Simulation summary

Compound  Space group  Case  Theory  Result
trigonal SrPb2As2  P-3m1  using the SrCa2As2 cell parameters  r2SCAN+D3(BJ)  D(E) averaged from about 0.2 eV below to about 0.2 eV above EF 0.220 states/eV per atom
Mn2IrCo2CuAl2  Fmm2  -  r2SCAN  magnetic moment per atom 1.17 μ_B/atom